Formula, Space group, System, Functional, Result
CN6O, Pnma, at 1 GPa, rev-vdW-DF2, median optical transition energy 6.104 eV
YScIn2N4, I-4m2, -, mBJ, median optical transition energy 5.956 eV
AlGa2N2P, Imm2, +0.5% biaxial strain in the (010) plane, r²SCAN, median optical transition energy 6.302 eV; elastic strain energy 0.607 meV per atom; half-trace of the in-plane stress tensor (compression negative) 1.478 GPa
As3AuO6, C2/m, at 2 GPa, r²SCAN, median optical transition energy 7.218 eV